DFT results

[PET-OMat-S (machine-learned potential)] ordered Ga0.75Al0.25P0.875Sb0.125 in P1, zinc-for-aluminum substitution (ZnAl) (next to 2 P and 2 Sb), 1 of 4 replaced: substitution energy E_sub = 0.44 eV